At the LAK on r2SCAN geometries level, a Zn atom (bonded to 4 O; 2.85 Å from the defect) at interstitial H (charge -1; as H on metal; nearest metals In at 1.7 Å, Zn at 2.8 Å, Ga at 3.6 Å and Ga at 3.8 Å) in amorphous InGaZnO4 of low density (4.75 g/cm³) (remark: such values missed their lab check; a learned potential made the glass; usually not the lowest form at this charge; the sign means little, as η is near 1) shows a C_Q(⁶⁷Zn) of 11.6 MHz.